At the r2SCAN+rVV10 level, monoclinic Sc2HBr3 in C2/m shows an electrons per atom (filled shells, Sc 3d) of 1.8, a band centre from the Fermi level (filled shells, Sc 3d) of -3.33 eV, an electrons per atom (filled shells, H 1s) of 1.3, a band centre from the Fermi level (filled shells, H 1s) of -6.48 eV, an electrons per atom (filled shells, Br 4p) of 5.4 and a band centre from the Fermi level (filled shells, Br 4p) of -5.27 eV.
At the r2SCAN meta-GGA level, orthorhombic NaAlSiO4 in Pca21 shows an electrons per atom (filled shells, Al 3p) of 0.7, a band centre from the valence band top (filled shells, Al 3p) of -3.32 eV, an electrons per atom (filled shells, Si 3p) of 0.9, a band centre from the valence band top (filled shells, Si 3p) of -3.79 eV, an electrons per atom (filled shells, O 2p) of 5.2 and a band centre from the valence band top (filled shells, O 2p) of -2.17 eV.
At the r2SCAN meta-GGA level, monoclinic BaCu2F7 in C2/c shows an electrons per atom (filled shells, Ba 5p) of 6.0, a band centre from the Fermi level (filled shells, Ba 5p) of -10.51 eV, an electrons per atom (filled shells, Cu 3d) of 8.9, a band centre from the Fermi level (filled shells, Cu 3d) of -3.53 eV, an electrons per atom (filled shells, F 2p) of 5.7 and a band centre from the Fermi level (filled shells, F 2p) of -3.87 eV.
At the r2SCAN meta-GGA level, Cu3VTe3S in R3m shows an electrons per atom (filled shells, Te 5p) of 4.5, a band centre from the valence band top (filled shells, Te 5p) of -3.17 eV, an electrons per atom (filled shells, S 3p) of 4.7 and a band centre from the valence band top (filled shells, S 3p) of -4.42 eV.
According to r2SCAN meta-GGA, hexagonal LaPd2Al3 in P6/mmm has an electrons per atom (filled shells, La 5d) of 2.2, a band centre from the Fermi level (filled shells, La 5d) of -2.18 eV, an electrons per atom (filled shells, La 4f) of 0.1, a band centre from the Fermi level (filled shells, La 4f) of -2.01 eV, an electrons per atom (filled shells, Pd 4d) of 9.3 and a band centre from the Fermi level (filled shells, Pd 4d) of -3.51 eV.
At the r2SCAN meta-GGA level, Y3InAl in Cmcm shows an electrons per atom (filled shells, Y 4d) of 2.1, a band centre from the Fermi level (filled shells, Y 4d) of -1.45 eV, an electrons per atom (filled shells, In 5s) of 1.1, a band centre from the Fermi level (filled shells, In 5s) of -5.88 eV, an electrons per atom (filled shells, In 5p) of 2.3 and a band centre from the Fermi level (filled shells, In 5p) of -2.14 eV.
At the r2SCAN+U level, cubic K2InPuO6 in Fm-3m shows an electrons per atom (filled shells, Pu 6d) of 1.7, a band centre from the valence band top (filled shells, Pu 6d) of -2.96 eV, an electrons per atom (filled shells, Pu 5f) of 4.7, a band centre from the valence band top (filled shells, Pu 5f) of -1.92 eV, an electrons per atom (filled shells, O 2p) of 4.7 and a band centre from the valence band top (filled shells, O 2p) of -1.85 eV.
At the r2SCAN meta-GGA level, orthorhombic CaScGa3 in Cmcm shows an electrons per atom (filled shells, Sc 3d) of 1.7, a band centre from the Fermi level (filled shells, Sc 3d) of -1.38 eV, an electrons per atom (filled shells, Ga 4s) of 1.1, a band centre from the Fermi level (filled shells, Ga 4s) of -6.66 eV, an electrons per atom (filled shells, Ga 4p) of 2.6 and a band centre from the Fermi level (filled shells, Ga 4p) of -2.40 eV.
According to r2SCAN+U, CdAlCrO4 in P4122 has an electrons per atom (filled shells, Cd 4d) of 9.9, a band centre from the valence band top (filled shells, Cd 4d) of -6.78 eV, an electrons per atom (filled shells, Al 3p) of 0.6, a band centre from the valence band top (filled shells, Al 3p) of -4.30 eV, an electrons per atom (filled shells, Cr 3d) of 4.1 and a band centre from the valence band top (filled shells, Cr 3d) of -1.78 eV.
At the r2SCAN+rVV10 level, monoclinic Bi3S4Cl in C2/m shows an electrons per atom (filled shells, Bi 6s) of 2.0, a band centre from the valence band top (filled shells, Bi 6s) of -10.22 eV, an electrons per atom (filled shells, Bi 6p) of 2.1, an electrons per atom (filled shells, S 3p) of 4.6, a band centre from the valence band top (filled shells, S 3p) of -2.60 eV and an electrons per atom (filled shells, Cl 3p) of 5.6.
According to r2SCAN meta-GGA, CrMnRh6 in P-6m2 has an electrons per atom (filled shells, Cr 3d) of 4.9, a band centre from the Fermi level (filled shells, Cr 3d) of -2.35 eV, an electrons per atom (filled shells, Mn 3d) of 5.5, a band centre from the Fermi level (filled shells, Mn 3d) of -2.78 eV, an electrons per atom (filled shells, Rh 4d) of 8.2 and a band centre from the Fermi level (filled shells, Rh 4d) of -3.03 eV.
At the r2SCAN meta-GGA level, orthorhombic GdPd2Si in Pnma shows an electrons per atom (filled shells, Si 3p) of 3.0 and a band centre from the Fermi level (filled shells, Si 3p) of -3.50 eV.